Simulation summary

- Cs2CaSnH6 (cesium calcium tin hydride) [P4mm], start: HSE06: G₀W₀@HSE06 least direct gap by G0W0 from HSE06 1.36 eV, excess of the least direct gap over the band gap by G0W0 from HSE06 0.00 eV